Q: What does HISS give for Mg3RuPd2InPb2 in Amm2 (on the lattice of Mg3RuPd2InGe2)?
A: The calculated band gap is 0.00 eV.

Q: What does GFN1-xTB (tight binding) give for wurtzite GaAs (+1.5% biaxial strain in the (11-20) plane)?
A: The energy relative to the unstrained structure is 3.773 meV/atom and the direction-averaged in-plane stress σ$_{ip}$ (positive for tension) is 1.660 GPa.